Computed values

PET-OMat-S (machine-learned potential) predicts that Pd3Au5 (I4/mmm, #139) has a volume per atom of 16.9 Å³/atom. DFT-PBE predicts that anatase hafnium(IV) oxide (-3% equibiaxial strain in (001), other strain components zero) (remark: without LO-TO splitting) has a top zone-centre optical mode of 735 cm-1. Experimentally, unstrained HfO2 (monoclinic, P21/c) has a highest zone-centre phonon of 774 cm⁻¹ (highest Raman-active mode, Raman spectroscopy). DFT-HSE06 predicts that ZrSi3Ge4 (P3m1, #156) has a theoretical band gap of 0.47 eV. LDA (VWN) gives hcp metallic silver (P63/mmc, #194) (under biaxial strain of -1% in the (0001) plane) an average DOS within approximately ±0.2 eV of the Fermi level of 0.287 states/eV per atom and an average v_F of 13.00 10⁵ m/s. PET-MAD-S 1.6 (machine-learned potential) predicts that CsAu2Cl3 (Cmcm) has a volume per atom of 29.8 Å³/atom. DFT-PBEsol gives LaYPt4Ga4 (P4mm, #99) (under biaxial strain of -1% in the (001) plane) an elastic strain energy of 1.521 meV per atom and a mean biaxial stress (tension positive) of -1.455 GPa. RPBE predicts that anti-CdI2-type dititanium monoxide (P-3m1, #164) has a theoretical band gap of 0.00 eV. DFT-PBE predicts that Li2TaNbS6 (R3, #146) (+2% equibiaxial strain in (0001), other strain components zero) (remark: without LO-TO splitting) has a top zone-centre optical mode of 435 cm-1.